DFT results

We ran r²SCAN on the (010) facet of orthorhombic Ho3GaO6 [Cmc21] (terminated by 2 O, with O beneath, from the bulk band edges) (remark: 4f levels left out) and found that its ionization potential is 7.10 eV.